rev-vdW-DF2 predicts that the reaction HCl* → Cl* + H* on Si-terminated tetragonal MoSi2(112) precovered with 3.2 Cl per nm² (periodic surface cell of 1.24 square nanometres) (remark: not checked against measurements) has a reaction energy with each species adsorbed separately of -1.14 eV. transition-state theory on rev-vdW-DF2//r²SCAN+rVV10 predicts that the reaction O-H* + SiMe(NMe2)3 → O-SiMe(NMe2)2* + HNMe2 (SiMe(NMe2)3 = tris(dimethylamino)(methyl)silane) on amorphous HfO2 with 6.7 OH per nm² (1.19 nm² cell, gas at 10 Pa) (remark: this method missed its lab check on sticking probabilities; one patch of a glass that a learned potential made) has an Arrhenius activation energy of the reaction from the adsorbed state at 250 °C of 1.13 eV, a log10 of the first-order rate constant for reaction of the adsorbed species, in s⁻¹, at 250 °C of 0.6, a log10 of the back-reaction rate constant in s⁻¹ at 250 °C of -3.9 and a log10 of the probability of reaction per gas-surface collision at 250 °C of -10.2. r²SCAN+rVV10 gives an isolated slab with 5 metal-atom layers built from bulk P21/c Hf₀.₅Zr₀.₅O₂ in the (1̄11) orientation (Hf planes alternating with Zr planes, H₂O coverage: 5 per 44 Å² cell on each face) (remark: not checked against measurements; some molecules are loosely bound and turn easily; sensitive to the arrangement of H) an average bond length of OH bonded to 2 cations on the surface with the higher vacuum level of 2.15 Å, an atoms-in-molecules (AIM) charge averaged over OH species bonded to 2 cations on the face with the higher-lying vacuum level of -0.69 e, a mean Bader charge of H2O bound to no cations (at the face with the higher vacuum level) of -0.01 e, a mean bond distance of H₂O attached to 1 cation on the side with the higher vacuum level of 2.35 Å and a mean Bader charge on H₂O coordinated to 1 cation on the higher-vacuum-level side of 0.00 e. scalar-relativistic r²SCAN gives an isolated I⁰–Au⁰ atom pair (lab energies for I on stationary Au, classical scattering off the repulsive wall of the lowest electronic state found) (remark: not checked against measurements) a nuclear contribution to the stopping cross section at 164 eV of 453 eV Å², a nuclear contribution to the stopping cross section at 493 eV of 913 eV Å², a nuclear contribution to the stopping cross section at 1644 eV of 1780 eV Å² and a nuclear contribution to the stopping cross section at 4933 eV of 3000 eV Å². r²SCAN (VASP) gives substitutional Hf on the Si site at the (4,1) stacking fault on the (0001) plane in hexagonal SiC (space group P6₃mc, hexagonal) (4H polytype, Zhdanov notation read towards the Si face, charge state 0) a relaxation volume Ω_rel in the bulk-like region distant from the fault of 10.1 Å^3. r²SCAN-D4/SMD//B3LYP-D4 predicts that the wet chemical oxidation of the Si-Si bond of SiH₂(SiH₃)-SiH₃ (Si cluster model) with aqueous Cl₂ (3 extra explicit waters, c(etchant) = 1 mol/L, oxidation in one step) (remark: this method missed its lab check) has a maximum Gibbs energy rise from the reactants or any minimum to a later transition state at 25 °C of 78.8 kJ/mol and a log10 k (Eyring, per bond, k in s⁻¹, 25 °C, 1 M etchant) of -1.0. r²SCAN-D4/SMD//B3LYP-D4 predicts that Ge–Si bond oxidation by peracetic acid in water (GeHF₂–SiH₃ cluster model of SiGe) (1 M etchant, +3 explicit H2O, multi-step oxidation) (remark: this method missed its lab check; ωB97M-V's barriers for Ge and SiGe are far above those from measured etch rates) has a maximum Gibbs energy rise from the reactants or any minimum to a later transition state at 25 °C of 59.2 kJ/mol and a log10 k (Eyring, per bond, k in s⁻¹, 25 °C, 1 M etchant) of 2.4. DFT-HSE06 gives B2 RuHf (geometry optimized at the r²SCAN level) an average Fermi velocity of 8.99 ×10⁵ m/s. r²SCAN+rVV10 predicts that ZB GaN containing 12.5% calcium and 12.5% hafnium (cation basis) (unstressed, disorder represented by a single Ga₃₆Ca₆Hf₆N₄₈ quasirandom cell) (remark: not checked against measurements) has a lattice parameter a of 4.636 Å. DFT-PBEsol gives the band of the antisymmetric deformation of CH3 bonded to Si (6 modes per cell) at the reacting site after the step C-H* + SiMe3(NMe2) → C-SiMe3* + HNMe2 on diamond(111) with one C–H bond at each surface C atom (slab model with a cell area of 0.9 nm²) (remark: not checked against measurements; the product may have lower forms) a per-cell infrared absorption intensity for light polarized normal to the surface of 6.4 km/mol. RPBE gives the asymmetric 74° grain boundary (-2 -8 5)/(6 -2 9) in L10 TiAl (remark: not checked against measurements; a lower structure may exist; sensitive to the k-points) a specific grain boundary energy of 0.74 J/m2. LAK on r²SCAN geometries predicts that Si (Fd-3m) with Ge on 0.781% of the Si sites (3.9×10²⁰ cm⁻³) (periodic array of neutral dopants, at the undoped r2SCAN lattice, no spin-orbit coupling) (remark: not checked against measurements) has a host-band free-carrier count per dopant of 0.00. HSE06 on r²SCAN geometries gives an O atom (bonded to 4 In; 3.19 Å from the defect) at interstitial H (charge +1; as a hydroxyl; nearest metals Zn at 2.4 Å, Zn at 2.6 Å, Zn at 2.6 Å, In at 2.7 Å and Zn at 2.8 Å) in amorphous InZnO_x (In/Zn = 1/2) (remark: such values missed their lab check; a learned potential made the glass) a ¹⁷O C_Q of -2.08 MHz. r²SCAN+rVV10 predicts that the reaction Ti(NMe2)4 → C8H23N4Ti* + H* (by C-H scission; Ti(NMe2)4 = tetrakis(dimethylamido)titanium) at a full inhibitor layer of aniline (bound by aniline → C6H6N* + ½ H2; 1.9 per nm²) on bare (0001) face of ruthenium (1.57 nm² periodic slab model) (remark: not checked against measurements) has an apparent barrier (transition state vs. separated reactants) of -0.33 eV, an E_a from the adsorbed state of 0.66 eV, a TS energy on the inhibited surface relative to that on the uninhibited surface, each at its best site of 3.02 eV and a ΔE_rxn (separated reactants → adsorbed products) of -1.16 eV. transition-state theory on rev-vdW-DF2//r²SCAN+rVV10 gives the reaction Mo(C6H6)2 → C12H11Mo* + H* (by C-H scission) on bare (110) face of molybdenum (1.12 nm² supercell, gas pressure 10 Pa) (remark: this method missed its lab check on sticking probabilities; a structure isn't fully relaxed; crowded by its periodic images) a log10 of the probability of reaction per gas-surface collision at 250 °C of 0.0. DFT-PBEsol gives anatase TiO2 with 1 Ga for Ti and 1 interstitial H in 8 formula units (lowest arrangement found, stress-free, space group P1, the ideal anatase cell's axes a ≤ b, single domain at 0 K and fixed strain) (remark: the same calculation in r2SCAN+rVV10 missed its lab check) a lowest principal static k-value of 24.3, an intermediate principal static dielectric constant of 52.4 and a largest principal static dielectric constant of 58.3.